Calculated properties

formula	space group	system	functional	remark	result
MgZn7Te8	Pm	+0.8% uniaxial strain along [100]	PBEsol	-	first-shell Mg bond distance (max.) 2.765 Å; average strain perpendicular to the loading direction -0.229 %
Mg4 O8 Sn1 Zr1	P2/m	+1.5% (001) biaxial strain	r2SCAN	-	first-shell Mg bond distance (max.) 2.322 Å; out-of-plane strain normal to (001) -0.986 %
MgZnF4	Cmmm	-0.8% uniaxial strain along [010]	LDA	-	first-shell Mg bond distance (max.) 1.979 Å; average strain perpendicular to the loading direction 0.167 %
Cl6 Mg2 Zn1	C2/m	+2% (100) biaxial strain	PBE+D3(BJ)	-	first-shell Mg bond distance (max.) 2.516 Å; out-of-plane strain normal to (100) -1.091 %
Mg3GeO4	Cm	at 9 GPa	rev-vdW-DF2	-	first-shell Mg bond distance (max.) 2.193 Å; relative change in volume ΔV/V_0 -7.484 %
Pb4Mg4S7Se	Cm	+0.5% biaxial strain in the (100) plane	PBEsol	-	first-shell Mg bond distance (max.) 2.638 Å; out-of-plane strain normal to (100) -0.511 %
Al1 Mg1	P2/m	+0.5% strain applied along the [001] axis	PBEsol	-	first-shell Mg bond distance (max.) 3.514 Å; average strain perpendicular to the loading direction -0.135 %
Mg3N2O8	P21/c	-1% uniaxial strain along [001]	PBE	-	first-shell Mg bond distance (max.) 2.166 Å; average strain perpendicular to the loading direction 0.198 %
Mg1 Te3 Zn2	Imm2	-	r2SCAN	-	first-shell Mg bond distance (max.) 2.798 Å
Mg1 Ni1 O2	C2/m	+0.75% (001) biaxial strain	PBE	doubtful	first-shell Mg bond distance (max.) 2.130 Å; out-of-plane strain normal to (001) -0.491 %
Mg2 O5 Zn3	Imm2	+3% (010) biaxial strain	r2SCAN	-	first-shell Mg bond distance (max.) 1.998 Å; out-of-plane strain normal to (010) -2.396 %
Cd2 Mg1 O4 Sn1	Amm2	-	r²SCAN+D3(BJ)	-	first-shell Mg bond distance (max.) 2.038 Å
Al1 As1 Mg10	Amm2	-1.2% strain applied along the [010] axis	PBEsol	-	first-shell Mg bond distance (max.) 3.268 Å; average strain perpendicular to the loading direction 0.242 %
forsterite (Mg2SiO4)	-	+1.5% strain applied along the [100] axis	r2SCAN	-	first-shell Mg bond distance (max.) 2.206 Å; average strain perpendicular to the loading direction -0.303 %
Mg2CuO3	Immm	+0.8% uniaxial strain along [010]	PBE	-	first-shell Mg bond distance (max.) 2.139 Å; average strain perpendicular to the loading direction -0.264 %
Cd2 Mg1 Te5 Zn2	Imm2	-2% (001) biaxial strain	PBEsol	-	first-shell Mg bond distance (max.) 2.768 Å; out-of-plane strain normal to (001) 2.445 %